According to DFT-HSE06, interstitial O near the interfaces of the HfO2/SiO2/Si(110) structure (0.4 Å into the Si from interface 1, the upper (110) face of Si against SiO2, bonded to 2 Si at charge 0, bonded to 2 Si at charge -2) (remark: one site in one model; shallow levels aren't counted) has an equilibrium charge state for any Fermi level position in the Si gap of 0.00 e. At the HISS level, interstitial O near the interface of nitrided SiO2 on Si(110) (0.4 Å into the amorphous SiO2 from interface 2, bonded to 2 Si at charge 0) (remark: one site in one model; shallow levels aren't counted; the defect moves or rebonds away from this site) shows an equilibrium charge state for any Fermi level position in the Si gap of 0.00 e. According to HISS, interstitial Na near the Si4O5N2/Si(001) interface (1.4 Å into the amorphous Si4O5N2 from interface 2, bonded to 6 O at charge +1) (remark: one site in one model; shallow levels aren't counted) has an equilibrium charge state for any Fermi level position in the Si gap of 1 e. According to DFT-r2SCAN, the Si₂N dangling-bond center near the Si(001)–Si3N4 interface after F addition (z = 1.4 Å into amorphous Si3N4, with z = 0 at interface 2) (remark: one site in one model; shallow levels aren't counted; a lower structure may be missing) has an equilibrium charge state for any Fermi level position in the Si gap of 0.00 e.